- wurtzite GaN (P6₃mc), Ca–Sc complex (Ca_{Ga}–Sc_{Ga}), charge +1, spin 1, about Cs symmetry, nucleus: Ga with 4 N at 1.92 to 1.96 Å, 1.96 Å from the atom with the most spin, mean of 2 alike: HSE06 (remark: the isotropic part lacks core polarization) isotropic ⁶⁹Ga hyperfine coupling a -49.9 MHz, axial ⁶⁹Ga hyperfine coupling b (A∥ = a + 2b) 0.89 MHz
- β-Ga₂O₃, Ca–F complex (Ca_{Ga}–F_{O}), charge +1, spin 1/2, on the O site with 3 Ga at a mean 1.91 Å and the Ga site with 6 O at a mean 2.00 Å, about C1 symmetry, nucleus: Ga with 6 O at 1.94 to 2.08 Å, 4.4 Å from the atom with the most spin: PBEsol on HSE06 geometries (remark: the isotropic part lacks core polarization) isotropic ⁶⁹Ga hyperfine coupling a -12.4 MHz, axial ⁶⁹Ga hyperfine coupling b (A∥ = a + 2b) 0.77 MHz